First-principles data

[GGA-PBEsol] α-BaAl2Ge2, r2SCAN cell and atomic positions, with c > a > b: Sharvin conductance per unit area through the (001) plane = 0.0382 ×10¹⁵ S/m², Sharvin conductance per unit area through the (100) plane = 0.0527 ×10¹⁵ S/m², Sharvin conductance per unit area through the (010) plane = 0.0804 ×10¹⁵ S/m², Sharvin conductance per unit area through the (110) plane = 0.0792 ×10¹⁵ S/m², Sharvin conductance per unit area through the (101) plane = 0.0474 ×10¹⁵ S/m², Sharvin conductance per unit area through the (011) plane = 0.0769 ×10¹⁵ S/m²
[r2SCAN + SOC + Boltzmann transport with a constant mean free path] Ca5Ge3 (space group No. 140), r2SCAN lattice parameters and atomic positions (remark: the same calculation in r2SCAN missed its lab check; the structure isn't fully relaxed; its Fermi surface is small, so slight doping could change this greatly; a component's sign depends on the scattering that is assumed): low-field ordinary Hall constant at 295 K for a field applied along the a direction (positive if hole-like) = 24.5 ×10⁻¹⁰ m³/C, low-field ordinary Hall coefficient RH at 295 K for B ∥ c = -93.8 ×10⁻¹⁰ m³/C, ordinary Hall effect (OHE) coefficient averaged over orientations at 295 K (weak field, negative for electrons) = -14.9 ×10⁻¹⁰ m³/C
[HSE06 ΔSCF on r2SCAN geometries] amorphous indium zinc oxide with an atomic In:Zn ratio of 1:3, Zn atom (neighbours O at 1.90, 1.95, 2.03 and 2.13 Å; nearest metal Zn at 2.71 Å; 2.55 Å from the defect) at interstitial H (charge +1; as a hydroxyl; nearest metals Zn at 2.5 Å, Zn at 2.5 Å, Zn at 2.6 Å, Zn at 2.6 Å and Zn at 2.6 Å) (remark: not checked against measurements; a learned potential made the glass; includes a lasting rearrangement of the glass; without the cell's charged background, about 0.2 eV higher per unit of positive charge): Zn 2p core-level binding energy shift relative to the Zn average in the defect-free film = 0.47 eV
[r²SCAN] amorphous In-Ga-Zn oxide (In:Ga:Zn = 2:1:1), 99 O atoms, defect-free, quenched sample 6 (remark: not checked against measurements; a learned potential made the glass): width (standard deviation) of the distribution of initial-state 1s shifts over oxygen atoms = 0.32 eV, lowest O 1s core-electron binding energy (CEBE) shift from the site average in the initial-state picture = -0.91 eV, highest O 1s binding energy shift from the atoms' average in the initial-state approximation = 0.85 eV
[DD-PBE0 + transition-state theory with r2SCAN prefactors] H at an interstitial site in low-density amorphous InGaZnO4, ρ = 4.75 g cm⁻³, 168-atom supercell, sample 2 (remark: a learned potential made the glass; the activation energy is too high, to judge by measurements): activation energy of the defect's diffusivity at charge +1, 100 to 400 °C = 1.67 eV, log10 of the diffusion prefactor in cm²/s (charge +1, 100 to 400 °C) = -1.3
[HSE06 ΔSCF on r2SCAN geometries] amorphous In-Ga-Zn oxide (In:Ga:Zn = 1:3:6), O atom (neighbours Ga at 1.84 Å (which has 4 O), Ga at 1.87 Å (4 O), In at 2.09 Å (5 O)), defect-free, quenched sample 2 (remark: not checked against measurements; a learned potential made the glass): O 1s core-level binding energy shift relative to the O average in the defect-free film = 0.73 eV
[ωB97X-D3(BJ)] gaseous SiMe2(NHSiMe3), name: dimethyl(trimethylsilylamido)silicon: q_Hirshfeld(central Si) = 0.28 e, sum of Hirshfeld atomic charges within each CH3 ligand = -0.09 e, Hirshfeld charge on the trimethylsilylamido ligand = -0.11 e, Hirshfeld spin population on the central Si atom = 0.70, spin population (Hirshfeld) of each Me ligand = 0.09, Hirshfeld spin population on the trimethylsilylamido ligand = 0.13
[r2SCAN+rVV10] hydroxylated wurtzite ZnO(0001), OH_br density = 5.6 nm⁻² (br = bridging), reaction O-H* + SiH2Cl2 → O-SiH2Cl* + HCl (first ligand exchange), A = 1.08 nm² per surface cell (remark: other bonds change too; the polar slab has an unscreened field): Si–O distance for the bond formed in the reaction, in the product = 1.58 Å